First-principles data

formula, space group, functional, result
Pt3CaGe, P4mm, DFT (r2SCAN), electric field gradient Vzz at Ca 1.89 ×10²¹ V/m²; EFG asymmetry parameter η at the Ca site 0.00; magnitude of CQ(Ca) 1.86 MHz; maximum calcium nuclear quadrupole resonance (NQR) frequency 0.399 MHz; electric field gradient Vzz at Ge -8.26 ×10²¹ V/m²; EFG asymmetry parameter η at the Ge site 0.00
ordered Hf0.25Ti0.75Zn2, P3m1, DFT (r2SCAN), net magnetization 0.34 T; P(EF) -2 %